Calculations on a slab model of the (100) surface of ordered Ba0.8Sr0.2 (parent-cubic {210} orientation, thickness of about 11 Å, with replacement of the outermost barium by calcium) with DFT-PBEsol yield a vacuum work function of 2.60 eV.